Computed values

At the r²SCAN level, the (11-20) surface of PbSiC2 (P3m1) shows a surface energy of 1.1 J/m².
At the r²SCAN level, the (10-10) surface of Sc3InN2 (P63/mmc) shows a surface energy of 1.3 J/m².
According to r²SCAN, TiSiS(001) (No. 129) has a surface energy of 0.4 J/m².
According to r²SCAN, Na<sub>11</sub>AgBiNb<sub>3</sub>O<sub>16</sub>(010) (No. 8) has a surface energy of 0.9 J/m².